DFT results

Bi3In5S12 [C2/m], (100) surface plane, S termination above S and In | r2SCAN | mean tensile surface stress (τ_11 + τ_22)/2: 1.1 N/m
CaGa2O4 [Pna21], Mg substitutional on Ga, Wyckoff position 4a (0.15, 0.24, 0.35) | r²SCAN with HSE06 band edges | unpaired-spin count for q = +2: 1 | unpaired-spin count for q = 0: 1 | unpaired-spin count for q = -1: 0.00
hexagonal La2O3 [P-3m1], Zr substitutional on La neighboring a Sr substitutional on La | HSE06 (remark: the host may rearrange around Sr_La–Zr_La(-1); a level of Zr_La(0) may be missing) | pair binding energy (energy released on pairing) for Sr_La^{-1} + Zr_La^{0} → (Sr_La–Zr_La)^{-1}: 0.16 eV
Y2MgSe4 [Fd-3m], F on Se's site, in the growth that favours it most | r²SCAN+rVV10 with HSE06 band edges | formation energy E_f of the defect with charge +1 for a Fermi level at the top of the valence band: -0.75 eV | formation energy E_f of the defect with charge 0 for a Fermi level at the top of the valence band: 1.38 eV
BaMg(CO3)2 [R-3], interstitial O, at the allowed chemical potentials that minimize its formation energy | r²SCAN with HSE06 band edges (remark: further charges may be stable) | defect formation energy with E_F halfway between the VBM and CBM: 1.85 eV
Ag3BO3 [R-3c], O vacancy | HSE06 (remark: further charges may be stable) | charge-state transition level (+2/0) referenced to the VBM: 1.02 eV | charge-state transition level (+2/0) under the CBM: 1.19 eV
Mn0.233Zn0.767Ni [Pm-3m], random alloy | r2SCAN (remark: The cell didn't keep the structure that is given, since it was strained by 9%, so its values are those of a distorted form) | mean atomic volume: 12 Å3/atom
CuZn2AlS4 [I-42m], (101) surface plane, a half-occupied layer of Cu termination above S, from the bulk band edges | r2SCAN | electron affinity: 3.5 eV
HfGeTe [P4/nmm], neutral Ge vacancy, under germanium-rich conditions | r²SCAN+rVV10 | ΔE_f without atomic relaxation: 2.18 eV
SrGa2Ge2O8 [P21/c], Ga on Ge's site, site 4e at 0.06 0.08 0.74, in the growth that favours it most | r²SCAN with HSE06 band edges | formation energy E_f of the defect with charge +1 for a Fermi level at the top of the valence band: 1.74 eV | formation energy E_f of the defect with charge 0 for a Fermi level at the top of the valence band: 1.76 eV | formation energy E_f of the defect with charge -1 for a Fermi level at the top of the valence band: 3.82 eV
La2(SO4)3 [C2/c], (20-1) surface plane, a half-occupied layer of O termination above O, La, O, O, S, O, SO2, O, S, O, O, La, O, 2 O and O, from the bulk band edges | r2SCAN | electron affinity: 2.9 eV
double perovskite Ba2YTaO6 [Fm-3m], (111) surface plane, a half-occupied layer of Y termination above BaO3 | r2SCAN | E_surf: 1.6 J/m2
Te3SeO8 [P-1], (101) surface, ending in Te over O, from the bulk band edges | r²SCAN+rVV10 | electron affinity: 2.9 eV
wurtzite AlN [P63mc], interstitial N | PBE0 | charge-state transition level (+3/+2) referenced to the VBM: 0.47 eV | charge-state transition level (+2/+1) referenced to the VBM: 0.89 eV | charge-state transition level (+1/0) referenced to the VBM: 2.60 eV | charge-state transition level (0/−1) referenced to the VBM: 3.09 eV | charge-state transition level (−1/−3) referenced to the VBM: 5.40 eV
Pb2NbO2(SeO3)2Cl [P21], hole self-trapping | r2SCAN | energy gain upon self-trapping: 0.62 eV | E_t − E_v: 1.69 eV | strain energy of the distorted lattice: 1.07 eV
Ba2PtZrO6 [Fm-3m], antisite Ba on the Pt sublattice | r²SCAN with HSE06 band edges (remark: further charges may be stable) | charge-state transition level (−1/−2) referenced to the VBM: 0.96 eV | charge-state transition level (−1/−2) under the CBM: 2.35 eV
LuTa3O9 [P21/m], (10-2) surface, ending in 2 O over 2 O and O | r2SCAN | calculated E_gap at the surface: 3.15 eV
ordered In0.75Ga0.25N [Cm], H in an interstitial position, at the allowed chemical potentials that minimize its formation energy | r²SCAN with HSE06 band edges | formation energy E_f of the defect with charge +1 for a Fermi level at the top of the valence band: -0.13 eV | formation energy E_f of the defect with charge 0 for a Fermi level at the top of the valence band: 0.87 eV
Al2(B3O7)(OH) [Pnma], (100) surface plane, H (out of O3H) termination above O, 2 Al, 2 O, 3 O (out of O3H) and 2 O | r2SCAN | surface relaxation Δz of the outer H atoms (relative to the slab center, outward positive): -0.34 angstrom
sinoite (Si2N2O), P substitutional on Si neighboring a B substitutional on Si | HSE06 | M_tot (q = +1): 1 μB | M_tot (q = 0): 0 μB | M_tot (q = -2): 0 μB
Cd3BeS4 [P-43m], antisite S on the Cd sublattice | DD-RSH-CAM (remark: further charges may be stable) | charge-state transition level (+3/+2) referenced to the VBM: 0.50 eV | charge-state transition level (+3/+2) under the CBM: 2.79 eV | charge-state transition level (+2/+1) referenced to the VBM: 0.76 eV | charge-state transition level (+2/+1) under the CBM: 2.54 eV | charge-state transition level (+1/0) referenced to the VBM: 1.14 eV | charge-state transition level (+1/0) under the CBM: 2.16 eV
Cu2CdGeSeS3 [Cm], neutral S vacancy, Wyckoff position 2a at (0.89, 0, 0.75), S-rich limit | r2SCAN | ΔE_f without atomic relaxation: 3.20 eV | total magnetic moment change ΔM: 0.0 μB
baddeleyite-type HfO2, Er substitutional on Hf | r²SCAN with HSE06 band edges | emission FWHM at room temperature for electron capture in charge state 0: 0.62 eV
BaSeF [C2/m], (10-1) surface, ending in Ba over Se | r²SCAN+rVV10 | mean tensile surface stress (τ_11 + τ_22)/2: 0.2 N/m